Calculations on CdAu2Pt4Li in Pmmm, #47 ((001) plane strained biaxially by +1.2%) with DFT (LDA) yield an electronic DOS in a window of about ±0.2 eV centered on the Fermi energy of 0.506 states/eV per atom, a ΔE vs. the undeformed cell of 2.759 meV per atom and an average in-plane normal stress (+ tensile, − compressive) of 2.417 GPa.
Calculations on CdLiO2 in R-3m, #166 with PW91 yield an electronic DOS in a window of about ±0.2 eV centered on the Fermi energy of 1.104 states/eV per atom and an average electron speed at the Fermi level of 1.969 10⁵ m/s.